[PBE0-D3(BJ) on r2SCAN+rVV10 geometries] borosilicate glass (Si30B8O72 model, Si:B = 15:4), reaction Si-O + HCl → Si-Cl + H-O of one molecule with one Si-O bond, for one reaction site picked to give a low-energy transition state, where O joining 1 B and 1 Si at 136° is displaced from Si bonded to 4 O, breaking a 1.62 Å bond (remark: the same calculation in r2SCAN+rVV10 missed its lab check on reaction energies; the glass is a bond-switching model): reaction energy (from the free gas and the empty glass, negative if favourable) = 0.09 eV
[rev-vdW-DF2] reaction Al(CH3CH(CH2)CH3)(iPr-amd)* → Al(iPr-amd)* + CH3CH(CH2)CH3* on Al/Cu-terminated η2-CuAl(001) (axes b < c < a), iPr-amd: N,N'-diisopropylacetamidinate (remark: this method puts whole depositions too far uphill): reaction energy (each species adsorbed separately) = 0.45 eV
[r2SCAN+rVV10//rev-vdW-DF2] CH3CH2CH* → CH3CH2C* + H* step on a θ-CuAl2(101) slab with mixed Al/Cu termination (remark: not checked against measurements): reaction energy (each species adsorbed separately) = 0.33 eV
[optB88-vdW//rev-vdW-DF2] the reaction Zr(MeCp)(CH3)* → Zr(CH3)* + (MeCp)* on Al-terminated D023-ZrAl3(110) (remark: this method puts whole depositions too far uphill): reaction energy (each species adsorbed separately) = 1.45 eV
[RPBE//rev-vdW-DF2] *C2H2 → *CHC + *H on NiAl(100) (Al-terminated) (remark: not checked against measurements): reaction energy (each species adsorbed separately) = 0.64 eV
[RPBE//r2SCAN+rVV10] otherwise clean GaAs(110) surface, reaction CH3* + H* → CH4(g) (recombinative desorption) at two bonded surface atoms (Ga-CH3 and Sb-H), 1.35 nm² simulation cell (remark: not checked against measurements): reaction energy (to the separated products) = -0.99 eV, reaction energy (to the adsorbed products, before desorption) = -0.85 eV, desorption energy of the gaseous product = -0.14 eV
[HSE06-D3(BJ)//r2SCAN+rVV10] Ge(110), with one H on each top Ge atom, etch step (*Ge)(*GeH)GeI2 + I2(g) → (*Ge)GeI3 + *GeHI (I2 breaking the Ge-Ge chain bond; once the site has reacted with 1 HI), 1.36 nm² cell (remark: not checked against measurements; other bonds change too): reaction energy (from the separated reactants to the product) = -1.48 eV
[RPBE//rev-vdW-DF2] the reaction cyclo[CH(O)CHCH2CH2CHCH]* → chd* + O* on Rh(100), chd: 1,3-cyclohexadiene (remark: not checked against measurements): reaction energy (each species adsorbed separately) = -0.59 eV
[PBE0-D3(BJ) on r2SCAN+rVV10 geometries] amorphous GeO2, reaction Ge-O + HCl → Ge-Cl + H-O of one molecule with one Ge-O bond, at one 1.74 Å bond picked for a low product, with the attacked Ge bonded to 4 O, and the leaving O to 2 Ge at an angle of 136° to the bond (remark: the same calculation in r2SCAN+rVV10 missed its lab check on reaction energies; a learned potential made the glass; the attacked bond doesn't fully break): reaction energy (from the free gas and the empty glass, negative if favourable) = -0.89 eV
[RPBE//r2SCAN+rVV10] (111)-oriented bixbyite In2O3 with a clean surface, ligand transfer O* + CF4 → O-CF3* + F*, which hands F to a top In atom (originally bonded to 5 O), in-plane supercell area: 1.78 nm2 (remark: not checked against measurements; the ligand ends on another atom): reaction energy (from the separated reactants to the product) = -1.08 eV
[rev-vdW-DF2//r2SCAN+rVV10] (100)-oriented Si0.5Ge0.5 with a 2×1 surface whose dimer atoms each carry one Cl, etch step (*Ge)GeCl3 + H(g) → *Ge• + GeHCl3(g) (H• breaking the last Ge-Ge back bond; once the site has reacted with 2 Cl2), at a site with one Ge that starts bonded to Cl at 2.17, Cl at 2.17, Cl at 2.19 and Ge at 2.57 Å, whose 2.57 Å bond breaks, 1.22 nm² cell (remark: not checked against measurements; includes the strain of a crowded layer; may include the relief of strain in an etched pit; one random arrangement of the alloy): reaction energy (from the separated reactants to the separated products) = -2.79 eV, reaction energy (from the separated reactants to the adsorbed products, before desorption) = -3.14 eV, desorption energy of the gaseous product = 0.35 eV
[RPBE//rev-vdW-DF2] reaction TiCp2* → Ti(Cp)* + (Cp)* on Si-terminated C49-TiSi2(021) (axes a < c < b) (remark: this method puts whole depositions too far uphill; the surface itself rearranges): reaction energy (each species adsorbed separately) = -0.67 eV
[RPBE//rev-vdW-DF2] reaction CO2* → CO* + O* on Al-terminated RuAl(100) precovered with 11.2 CO per nm², periodic surface cell of 1.07 square nanometres (remark: not checked against measurements; an adsorbed state may be short-lived; the layer rearranges into a higher form than its reference, and a lower one may exist): reaction energy (each species adsorbed separately) = 1.48 eV
[PBE0-D3(BJ) on r2SCAN+rVV10 geometries] hydrogenated amorphous silicon carbide (SiC:H) with 42% H (modelled as Si40C44H60), reaction Si-H + HBr → Si-Br + H2 of one molecule with one Si-H bond, at one 1.5 Å bond picked for a low transition state, with the attacked Si bonded to 1 H and 3 C, and the leaving H to 1 Si (remark: the same calculation in r2SCAN+rVV10 missed its lab check on reaction energies; the glass is a bond-switching model): reaction energy (from the free gas and the empty glass, with the by-product removed to the gas, negative if favourable) = -0.71 eV
[HSE06-D3(BJ)//r2SCAN+rVV10] bare a-HfO2 slab, ligand transfer O* + BF3 → O-BF2* + F*, which hands F to a top Hf atom (originally bonded to 5 O), in-plane supercell area: 1.19 nm2 (remark: not checked against measurements; one patch of a glass that a learned potential made): reaction energy (from the separated reactants to the product) = -2.70 eV, reaction energy (from the separated reactants to the product, at the best site found) = -3.45 eV
[RPBE//rev-vdW-DF2] elementary step *Si3H8 → *SiH3SiHSiH3 + *H on tetragonal-phase MoSi2(110) with mixed Mo/Si termination (remark: not checked against measurements; an adsorbate has partly split): reaction energy (each species adsorbed separately) = -0.06 eV
[RPBE//r2SCAN+rVV10] uncovered GaAs (110) crystal face, etch step (*As)2(*AsH)GaCl → the surface without it + GaCl(g) (GaCl leaving; once the site has reacted with 1 HCl), lateral cell size: 1.35 nm² (remark: not checked against measurements): reaction energy (to the separated products) = 1.47 eV, desorption energy of the gaseous product = 0.45 eV
[r2SCAN+rVV10//rev-vdW-DF2] *SiI4 → *SiI3 + *I on Mo5Si3(110) (Si-terminated) (remark: not checked against measurements): reaction energy (each species adsorbed separately) = -0.50 eV
[rev-vdW-DF2] the reaction SiH2Cl2* → SiH2Cl* + Cl* on Ni/Si-terminated NiSi(111) precovered with 2.6 PF3 per nm², 1.16 nm² cell (remark: not checked against measurements): reaction energy (each species adsorbed separately) = -1.44 eV
[HSE06-D3(BJ)//r2SCAN+rVV10] otherwise clean AlN(11-20), reaction C2H5* + H* → C2H6(g) (recombinative desorption) at two bonded surface atoms (Al-C2H5 and N-H), computational cell spanning 1.07 nm^2 (remark: not checked against measurements): reaction energy (to the separated products) = 0.80 eV
[rev-vdW-DF2] reaction TiCpCl3* + SiI3* → TiCpCl2* + SiClI3* on Si/Ti-terminated Ti5Si3(0001) (remark: this method puts whole depositions too far uphill; the program warned about an electronic state; an adsorbate's ring lies on the surface, and has nearly left its metal; an adsorbed state has a lower form, perhaps behind a barrier; a pose with a barely broken bond is lower): reaction energy (each species adsorbed separately) = 0.88 eV
[rev-vdW-DF2//r2SCAN+rVV10] hydroxylated α-Al2O3(0001), with 15.3 bridging OH per nm², reaction OH* + N2H4 → NHNH2* + H2O (surface group's replacement), 1.37 nm² cell (remark: not checked against measurements; the product isn't quite the equation's): reaction energy (from the separated reactants to the separated products) = 2.66 eV, reaction energy (from the separated reactants to the adsorbed products, before desorption) = 1.87 eV, desorption energy of the gaseous product = 0.80 eV
[rev-vdW-DF2 on r2SCAN+rVV10 geometries] methylated silica glass (SiCOH) with three Si atoms per methyl group (simulation cell Si30C10O55H30), reaction Si-O + H2S → Si-SH + H-O of one molecule with one Si-O bond, lowest obtained in a survey of bonds of the same type (remark: the same calculation in r2SCAN+rVV10 missed its lab check on reaction energies; the glass is a bond-switching model): reaction energy (from the free gas and the empty glass, negative if favourable) = -0.05 eV
[rev-vdW-DF2 on r2SCAN+rVV10 geometries] As2Se3 (amorphous), reaction As-As + HCl → As-Cl + H-As of one molecule with one As-As bond, typical single bond, r = 2.5 Å, attacked As (2 Se, 1 As), leaving As (2 Se, 1 As, at 89° and 101° to the bond) (remark: the same calculation in r2SCAN+rVV10 missed its lab check on reaction energies; a learned potential made the glass): reaction energy (from the free gas and the empty glass, negative if favourable) = 0.23 eV